Within AM05, the neutral point defect Va$_{\mathrm{Ba}}$ (9-fold site) in Ba$_{3}$SeO$_{6}$ [No. 148] (30-atom cell) is found to have a cell spin magnetic moment of 2 Bohr magnetons and a largest single-site spin moment (m$_{max}$) of 0.243 Bohr magnetons.
The neutral point defect Va$_{\mathrm{Si}}$ (8-fold site) in TiCo$_{6}$Si$_{5}$ [No. 10] (48-atom cell) was studied in HSE (remark: doubtful), where its cell spin magnetic moment equals 22.09 Bohr magnetons.
Within MGGAC, the neutral point defect Va$_{\mathrm{Si}}$ (site 1 of 2) in TiSi$_{3}$C$_{4}$ [No. 38] (64-atom cell) (remark: doubtful) is found to have a cell spin magnetic moment of 0.202 Bohr magnetons and a largest single-site spin moment (m$_{max}$) of 0.031 Bohr magnetons.
Within LDA, the point defect As$_{\mathrm{Li}}$ in ferroelectric LiNbO$_{3}$ [No. 161] (1 in 8) (remark: doubtful) is found to have a cell spin magnetic moment of 0.026 Bohr magnetons.